HSE03 predicts that Zr2Nb3MoN6 (Amm2) has a D(E) averaged from about 0.4 eV below to about 0.4 eV above EF of 0.283 states/eV per atom.
r2SCAN predicts that tetragonal U₂N₂Te (101) (I4/mmm, No. 139) (11.0 Å thin film) has a D(E) averaged from about 0.2 eV below to about 0.2 eV above EF of 0.470 states/eV per atom, a spin polarisation near the Fermi level of 100 % and a maximum local spin moment of 2.044 Bohr magnetons.
LDA predicts that a neutral Ir-on-Cu antisite in tetragonal IrCo₃Ag₃Cu intermetallic (P4̄m2, No. 115) (32-atom supercell) has a D(E) averaged from about 0.4 eV below to about 0.4 eV above EF of 1.117 states/eV per atom, a spin polarisation near the Fermi level of -53.05 %, a M_tot per cell of 23.81 Bohr magnetons and a maximum local spin moment of 1.743 Bohr magnetons.
HSE06 gives Cd3S2Te (Fdd2) a calculated bandgap energy of 1.63 eV.
HSE06 gives a (110) film of Cs2TlMnCl6 (about 8 Å thick (on the ordered crystal's own axes), with I for the outermost Cl) a maximum local spin moment of 4.245 Bohr magnetons.
HSE06 gives a (101̄1)-oriented film of iron tin germanide (Fe₃SnGe) (film thickness ~8 Å, plane indexed on the ordered lattice, Ru replacing the outermost Fe atoms) a D(E) averaged from about 0.2 eV below to about 0.2 eV above EF of 0.394 states/eV per atom, a spin polarisation near the Fermi level of -6.30 % and a maximum local spin moment of 2.958 Bohr magnetons.
r2SCAN gives a neutral Si-on-Fe antisite (site 1 of 4) in cubic iron silicide (Fe₁₅Si) (Pm3̄m, No. 221) (32-atom supercell) a D(E) averaged from about 0.4 eV below to about 0.4 eV above EF of 0.522 states/eV per atom, a spin polarisation near the Fermi level of -31.05 %, a M_tot per cell of 74.26 Bohr magnetons and a maximum local spin moment of 2.771 Bohr magnetons.
r2SCAN predicts that tetragonal MnFeNi₂ intermetallic (P4/mmm, No. 123) has a D(E) averaged from about 0.4 eV below to about 0.4 eV above EF of 0.682 states/eV per atom and a maximum local spin moment of 3.605 Bohr magnetons.
PBEsol predicts that the (100) facet of tetragonal La₄CoBi₂ intermetallic (I4/mmm, No. 139) (5.0 Å thin film) has an electron work function of 2.77 eV.
r2SCAN gives rhombohedral Co₂Cu₂Al intermetallic (R3̄m, No. 166) a wavenumber of the lowest-lying optical phonon at the Brillouin zone centre (negative if imaginary) of 87.09 cm^-1.
r2SCAN gives trigonal Zr₃TaW₈ intermetallic (P3m1, No. 156) a K0 of 232 GPa.
HSE06 predicts that the (110) surface of Y2IrNi (Fm-3m) (11.9 Å film) has a calculated bandgap energy of 0.00 eV.
r2SCAN predicts that monoclinic zinc mercury selenide (Zn₃HgSe₄) (Cm, No. 8) has a speed of sound (shear waves, polycrystal) of 1.972 km/s and an elastic-constant Debye temperature TD of 227.1 K.
PBEsol predicts that a Zr atom occupying a Nb lattice site in a sheet of niobium telluride (NbTe₃) (substituted fraction x = 1/8) has a D(E) averaged from about 0.4 eV below to about 0.4 eV above EF of 0.457 states/eV per atom.
HSE06 gives a neutral Si-on-C antisite (site 3 of 3) in rhombohedral Si₃C (R3, No. 146) (48-atom supercell) a calculated largest energy gap near the Fermi level of 1.005 eV and a calculated energy gap between occupied and unoccupied states of 1.005 eV.
MS-PBEl predicts that trigonal cerium aluminum germanide (CeAl₂Ge₂) (P3̄m1, No. 164) has a total magnetic moment per atom of 0.23 μB per atom.
r2SCAN gives an Al atom occupying a Ge lattice site (site 3 of 3) in orthorhombic Ge₃Si (Pmma, No. 51) (substituted fraction x = 1/24) a unit-cell edge length a of 3.978 Å, a unit-cell edge length b of 3.952 Å, a lattice constant c of 11.27 Å, a ⟨dNN⟩ (dopant site, 4-fold coordination) of 2.448 Å and a change in average atomic volume of 0.466 %.
optB88-vdW predicts that a neutral In monovacancy (site 4 of 4) in monoclinic indium gallium aluminum nitride (In₄GaAl₃N₈) (Pm, No. 6) (relative to the pure elements, supercell of 32 atoms) (remark: doubtful: it includes the strain energy of another functional's geometry) has a defect formation enthalpy ΔHf of 5.75 eV.
HISS predicts that rhombohedral HNiOCl (010) (R3m, No. 160) (9.7 Å thin film) has a calculated bandgap energy of 5.11 eV.
vdW-DF2 gives an O atom occupying a P lattice site (site 3 of 3) in rhombohedral gallium aluminum phosphide (Ga₄Al₃P₇) (R3, No. 146) (substituted fraction x = 1/21) (remark: doubtful) a M_tot per cell of 0.005 Bohr magnetons and a maximum local spin moment of 0.000 Bohr magnetons.
PBEsol predicts that hexagonal Hf₄GaAsN₂ (112̄0) (P6̄m2, No. 187) (8.2 Å thin film) has an electron work function of 3.54 eV.
r2SCAN gives a neutral N monovacancy (site 2 of 2) in rhombohedral zirconium molybdenum nitride (Zr₃Mo₃N₄) (R32, No. 155) (40-atom supercell) a D(E) averaged from about 0.4 eV below to about 0.4 eV above EF of 0.476 states/eV per atom.
PBEsol gives the (001) facet of monoclinic Au₂Pd₃Sn₂ intermetallic (C2/m, No. 12) (19.6 Å thin film) a D(E) averaged from about 0.2 eV below to about 0.2 eV above EF of 0.385 states/eV per atom.
SG4 predicts that neutral interstitial Y in hexagonal Y₂TeSe (P6₃/mmc, No. 194) (32-atom supercell) has a D(E) averaged from about 0.4 eV below to about 0.4 eV above EF of 0.524 states/eV per atom.